Calculated properties

MgZnS2 (space group I-42d) was studied in DFT (PBE), where its D<sub>calc</sub> equals 2.95 g/cc, its decomposition energy (negative if stable) equals 16 meV atom⁻¹ and its cohesive energy per atom equals 3.30 eV/atom. SnRhTb (space group P-62m) was studied in DFT (PBE), where its D<sub>calc</sub> equals 9.85 g/cc and its D(E<sub>F</sub>) equals 0.69 per eV per atom. Ir<sub>3</sub>Ca<sub>5</sub>Sr<sub>2</sub>N<sub>8</sub> (space group P4mm) was studied in DFT (r2SCAN), where its D<sub>calc</sub> equals 5.93 g/cc, its decomposition energy (negative if stable) equals 35 meV atom⁻¹, its cohesive energy per atom equals 4.81 eV/atom and its D(E<sub>F</sub>) equals 0.35 per eV per atom. Ta<sub>8</sub>ZrSe (space group P4/nmm) was studied in DFT (PBE), where its D<sub>calc</sub> equals 13.98 g/cc, its decomposition energy (negative if stable) equals 59 meV atom⁻¹, its cohesive energy per atom equals 7.60 eV/atom and its D(E<sub>F</sub>) equals 1.16 per eV per atom. Within DFT (r2SCAN), TiBeGe (space group P63/mmc) is found to have a D<sub>calc</sub> of 5.40 g/cc, a cohesive energy per atom of 4.58 eV/atom and a D(E<sub>F</sub>) of 0.225 per eV per atom. Within DFT (r2SCAN), KBeP (space group P213) is found to have a D<sub>calc</sub> of 2.18 g/cc, a decomposition energy (negative if stable) of 228 meV atom⁻¹ and a cohesive energy per atom of 3.05 eV/atom. WP2 (space group Cmc21) was studied in r2SCAN+rVV10, where its D<sub>calc</sub> equals 9.26 g/cc, its decomposition energy (negative if stable) equals -51 meV atom⁻¹, its cohesive energy per atom equals 5.59 eV/atom and its D(E<sub>F</sub>) equals 0.18 per eV per atom. In the lab, WP2 (Cmc21) shows a density of 9.17 g/cm³ (MoP2 type). Within DFT (r2SCAN), Ag2MgO2 (space group P41212) is found to have a D<sub>calc</sub> of 6.34 g/cc, a decomposition energy (negative if stable) of 43 meV atom⁻¹ and a cohesive energy per atom of 3.86 eV/atom.